Computed values

1. single Ni atom adsorbed at the B step edge (triangular microfacet) of Cu(111): r2SCAN+rVV10 (remark: this method missed its lab check on barriers) energy barrier for adatom hops across the upper terrace 0.053 eV, Ed for hopping along the lower side of the step edge 0.337 eV, step-edge crossing barrier for a downward hop, referenced to the adatom at the upper edge 0.574 eV, Schwoebel barrier for hopping over the step edge (descent saddle less terrace saddle) 0.515 eV, Ea for step descent by exchange (initial state at the upper step edge) 0.150 eV, Schwoebel barrier for exchange at the step edge (descent saddle less terrace saddle) 0.091 eV
2. lone Au adatom at a step of V(110) whose edge runs along a close-packed row: RPBE (remark: the same calculation in r2SCAN+rVV10 missed its lab check on barriers; the program warned about an electronic state) energy barrier for adatom hops across the upper terrace 0.277 eV, step-edge crossing barrier for a downward hop, referenced to the adatom at the upper edge 0.497 eV, Schwoebel barrier for hopping over the step edge (descent saddle less terrace saddle) 0.342 eV, Ea for step descent by exchange (initial state at the upper step edge) 0.398 eV, Schwoebel barrier for exchange at the step edge (descent saddle less terrace saddle) 0.243 eV
3. a single Bi adatom at a close-packed step of Al(100): r2SCAN+rVV10 (remark: this method missed its lab check on barriers) energy barrier for adatom hops across the upper terrace 0.649 eV, Ed for hopping along the lower side of the step edge 0.376 eV, step-edge crossing barrier for a downward hop, referenced to the adatom at the upper edge 0.896 eV, Schwoebel barrier for hopping over the step edge (descent saddle less terrace saddle) 0.247 eV, Ea for step descent by exchange (initial state at the upper step edge) 1.069 eV, Schwoebel barrier for exchange at the step edge (descent saddle less terrace saddle) 0.421 eV
4. a single Ti adatom at an A step (with a square microfacet) of Re(0001): RPBE (remark: the same calculation in r2SCAN+rVV10 missed its lab check on barriers) energy barrier for adatom hops across the upper terrace 0.120 eV, Ed for hopping along the lower side of the step edge 0.336 eV, step-edge crossing barrier for a downward hop, referenced to the adatom at the upper edge 0.624 eV, Schwoebel barrier for hopping over the step edge (descent saddle less terrace saddle) 0.688 eV, Ea for step descent by exchange (initial state at the upper step edge) 0.802 eV, Schwoebel barrier for exchange at the step edge (descent saddle less terrace saddle) 0.866 eV
5. single niobium adatom at an A-type step, with its square microfacet, on Os(0001): RPBE (remark: the same calculation in r2SCAN+rVV10 missed its lab check on barriers) energy barrier for adatom hops across the upper terrace 0.524 eV, Ed for hopping along the lower side of the step edge 1.068 eV, step-edge crossing barrier for a downward hop, referenced to the adatom at the upper edge 0.939 eV, Schwoebel barrier for hopping over the step edge (descent saddle less terrace saddle) 0.596 eV, Ea for step descent by exchange (initial state at the upper step edge) 0.851 eV, Schwoebel barrier for exchange at the step edge (descent saddle less terrace saddle) 0.507 eV
6. single Au atom adsorbed at the B step edge (triangular microfacet) of Pt(111): r2SCAN+rVV10 (remark: this method missed its lab check on barriers; the slab's magnetism may be an artefact) energy barrier for adatom hops across the upper terrace 0.158 eV, Ed for hopping along the lower side of the step edge 0.451 eV, step-edge crossing barrier for a downward hop, referenced to the adatom at the upper edge 0.353 eV, Schwoebel barrier for hopping over the step edge (descent saddle less terrace saddle) 0.034 eV
7. single Fe atom adsorbed at the B step edge (triangular microfacet) of Hf(0001): r2SCAN+rVV10 (remark: this method missed its lab check on barriers; the adatom is metastable, as it's lower once it enters or rearranges the surface; functionals disagree on its spin; the slab's magnetism may be an artefact) energy barrier for adatom hops across the upper terrace 0.079 eV, Ed for hopping along the lower side of the step edge 0.220 eV, step-edge crossing barrier for a downward hop, referenced to the adatom at the upper edge 1.136 eV, Schwoebel barrier for hopping over the step edge (descent saddle less terrace saddle) 1.092 eV
8. single cobalt adatom at an A-type step, with its square microfacet, on Rh(111): RPBE (remark: the same calculation in r2SCAN+rVV10 missed its lab check on barriers) energy barrier for adatom hops across the upper terrace 0.177 eV, Ed for hopping along the lower side of the step edge 0.608 eV, step-edge crossing barrier for a downward hop, referenced to the adatom at the upper edge 0.441 eV, Schwoebel barrier for hopping over the step edge (descent saddle less terrace saddle) 0.358 eV, Ea for step descent by exchange (initial state at the upper step edge) 0.437 eV, Schwoebel barrier for exchange at the step edge (descent saddle less terrace saddle) 0.354 eV